First-principles data

compound; case; theory; remark; stable charge across the gap of amorphous InGa3Zn2O8 [e]
interstitial Ga atom in the vicinity of the a-Al2O3/a-InGa3Zn2O8 interface; 6.7 Å into the amorphous InGa3Zn2O8 from interface 1, bonded to 5 O at charge +3; HISS; "one site in one model; shallow levels aren't counted; includes a wider rearrangement of the stack; the defect moves or rebonds away from this site"; 3